First-principles data

With r²SCAN, we obtain for the F1 La1 O3 Se1 (010) surface (#11) (11.1 Å thin film) (remark: doubtful: the cells may differ in a second way, such as a distortion that only some of them made, so their differences needn't come from the stated change) a γ_surf of 0.4 J/m^2.
With PBEsol, we obtain for intermetallic Sr3Ru4Sn4 (#121) a DOS near E_F (about ±0.4 eV) of 0.695 states/eV per atom.
Calculations on neutral interstitial manganese (Mn_i) in B2 Mn1 O6 Sr1 (#148) (40-atom host supercell) with DSH yield a theoretical electronic gap between occupied and empty levels of 2.967 eV, a total spin moment per cell of 19 Bohr magnetons and a largest local magnetic moment (spin contribution) of 4.356 Bohr magnetons.
With LDA, we obtain for neutral platinum on the tin site (PtSn) (site 1 of 2) in tin platinum selenide Sn4PtSe10 (#164) (45-atom cell, μ_i = μ_i(pure element)) (remark: doubtful: it includes the strain energy of another functional's geometry) an energy of formation of -0.2 eV.
Calculations on delafossite ScAgO2 (R-3m) with MACE-MPA-0 (machine-learned potential) yield a formation energy of -2.4 eV atom⁻¹.
Calculations on intermetallic Sc4Au2AgGa (#166) with r²SCAN yield a unit-cell parameter a of 4.784 Å and a c-axis length of 23.47 Å.
Calculations on Te substituting for P in Sr2Pd4PSb3 (P-4m2) (1 in 4) with HSEsol yield a DOS near E_F (about ±0.4 eV) of 0.375 states/eV per atom.
With HSE06, we obtain for the pyroxene-type BiGaO3 (001) surface (5.0 Å thin film) a theoretical min. direct gap of 3.625 eV.